Calculated properties

* Al₂Pt (space group Fm3̄m), substitutional Be impurity at the Pt site: RPBE on r²SCAN geometries (remark: not checked against measurements) Be impurity formation energy, referenced to bulk Be and bulk Pt 2.67 eV
* HfN (space group Fm3̄m), substitutional Be impurity at the N site: PBEsol on r²SCAN geometries (remark: not checked against measurements) E_sol(Be) vs. bulk Be and N₂ 4.76 eV
* Os (space group P6₃/mmc), substitutional Cd dopant: r2SCAN meta-GGA (remark: not checked against measurements) heat of solution of Cd from bulk cadmium 2.62 eV
* TiSi (space group Pnma), Au on Ti's site, rich limits set by the pure elements or spontaneous vacancies, ignoring other compounds: r2SCAN meta-GGA (remark: not checked against measurements) dissolution energy of Au from bulk Au (Ti-rich) 3.50 eV, dissolution energy of Au from bulk Au (Si-rich) 1.89 eV
* NV₂ (space group P3̄1m), substitutional Cr impurity at the vanadium site, rich limits from the elemental reference phases or the onset of spontaneous vacancy formation, neglecting secondary compound phases: PBEsol on r²SCAN geometries (remark: not checked against measurements) dissolution energy of Cr from bulk Cr (V-rich) 0.91 eV, dissolution energy of Cr from bulk Cr (N-rich) -0.78 eV
* OsAl (space group Pm-3m), I trapped at a vacancy of Al, I next to 8 Os and 6 Al, including the vacancy's formation, I taken from I2 gas, removed Al referred to the pure element: RPBE on rescaled r²SCAN geometries (remark: not checked against measurements) dissolution energy neglecting zero-point vibrations 4.99 eV, solution energy E_sol with r²SCAN ZPE 5.02 eV
* interstitially incorporated Ni in H-containing amorphous SiOCN (11% H), charge q = +1, EF − E_VBM = Eg/2, mean of the per-cell minimum-energy sites: PBEsol on r²SCAN geometries (remark: not checked against measurements; the glass is a bond-switching model) insertion energy relative to bulk Ni 2.76 eV, solution energy referenced to the isolated Ni atom -2.70 eV
* CTa₂ (space group P3̄m1), substitutional Zn impurity at the Ta site, rich limits from the elemental reference phases or the onset of spontaneous vacancy formation, neglecting secondary compound phases: r2SCAN meta-GGA (remark: not checked against measurements) dissolution energy of Zn from bulk Zn (Ta-rich) 2.98 eV, dissolution energy of Zn from bulk Zn (C-rich) 1.89 eV
* AlCTi₂ (space group P6₃/mmc), interstitial Pt: PBEsol on r²SCAN geometries (remark: not checked against measurements) heat of solution of Pt from bulk platinum -0.67 eV
* CHf (space group Fm3̄m), substitutional Cd impurity at the C site: r2SCAN meta-GGA (remark: not checked against measurements) defect formation energy of dissolved Cd, carbon chemical potential from diamond, Cd from its bulk 6.15 eV
* Mo₂N (space group I4₁/amd), substitutional Zr impurity at the Mo site: RPBE on r²SCAN geometries (remark: not checked against measurements; the host's order may not be its lowest; the perfect host can distort, which makes this less sure; may not be converged with the cell's size) Zr impurity formation energy, referenced to bulk Zr and bulk Mo -1.92 eV
* TiSi₂O₆ in non-crystalline form, one Ar atom, most stable site in a single supercell, center 2.72 Å from the nearest unperturbed host atom, shortest guest–host distance d(Ar–O) = 2.95 Å: rev-vdW-DF2 on r²SCAN+rVV10 geometries (remark: not checked against measurements; a learned potential made the glass; bonds of the glass change; counted from a lower form of the glass) E_sol (vs. free gas, < 0 if bound) 0.06 eV